Within DFT-r2SCAN, Sr8PtSi2O14 in C2 is found to have an ε_inf of 3.49, an ionic dielectric constant ε_ion of 12.4, a refractive index n of 1.87, a Δn of 0.042, a reflectance R (hν < Eg) of 0.092 and an optical polarizability of 39.5 Å³ per formula unit.
Within r2SCAN + SOC, valence-band holes in tetragonal SrSiP2 in I-42d is found to have a Seebeck coefficient S at T = 300 K and doping concentration 1e+18 cm⁻³ of 397 μV/K, a Seebeck coefficient S at T = 300 K and doping concentration 1e+19 cm⁻³ of 207 μV/K and a Seebeck coefficient S at T = 300 K and doping concentration 1e+20 cm⁻³ of 68 μV/K.
monoclinic BaAg2GeSe2S2 in C2 was studied in r2SCAN+rVV10 and r2SCAN, where its single-crystal elastic constant C44 equals 20.9 GPa, its single-crystal elastic constant C55 equals 12.7 GPa, its single-crystal elastic constant C66 equals 21.2 GPa, its single-crystal elastic constant C15 equals 1.6 GPa, its single-crystal elastic constant C25 equals -5.8 GPa and its single-crystal elastic constant C35 equals -2.4 GPa.
FrCaBO3 in P213 was studied in DFT-r2SCAN, where its rms vibrational amplitude of francium along a single axis at T = 0 K equals 0.042 Å, its rms vibrational amplitude of calcium along a single axis at T = 0 K equals 0.048 Å, its rms vibrational amplitude of boron along a single axis at T = 0 K equals 0.058 Å and its rms vibrational amplitude of oxygen along a single axis at T = 0 K equals 0.067 Å.
orthorhombic CuRhSnSe4 in Imma was studied in DFT-r2SCAN, where its highest phonon frequency ω_max equals 253 cm^-1, its average phonon frequency equals 158 cm^-1, its Debye temperature ΘD based on the mean phonon frequency ⟨ω⟩ equals 303 K, its largest phonon band gap equals 0 cm^-1, its vibrational energy at 0 K equals 29.4 meV atom⁻¹ and its specific heat cv at 298 K equals 0.275 J/(g K).
Within HSE06 + SOC, n-type carriers in orthorhombic TiCoAs in Pnma is found to have a Seebeck coefficient S at T = 600 K and doping concentration 1e+18 cm⁻³ of -16 μV/K, a Seebeck coefficient S at T = 600 K and doping concentration 1e+19 cm⁻³ of -17 μV/K, a Seebeck coefficient S at T = 600 K and doping concentration 1e+20 cm⁻³ of -23 μV/K and a Seebeck coefficient S at T = 600 K and doping concentration 1e+21 cm⁻³ of -46 μV/K.
Within r2SCAN+U, triclinic CuCo2(PO4)2 in P-1 (T/K = 300) is found to have a lattice component of thermal conductivity (κl) of 9.4 W/mK, an isotopically pure κph of 9.4 W/mK, a lattice thermal conductivity of a polycrystal with 100 nm grains of 5.7 W/mK, a phonon thermal diffusivity of 3.8 mm²/s, a ρc_v of 2.50 MJ/(m³ K) and a heat-capacity-weighted anharmonic phonon linewidth as a percentage of frequency of 1.6.
orthorhombic Zn2GaTaN4 in Pmn21 was studied in DFT-r2SCAN, where its total (electronic + ionic) dielectric constant equals 11.